Computed values

ZrTaSiGe in #47; DFT (r2SCAN) (remark: doubtful: it includes the strain energy of another functional's geometry); excess enthalpy over a mechanical mixture of Pmmm Zr2SiGe and Pmmm Ta2SiGe 29.15 meV/atom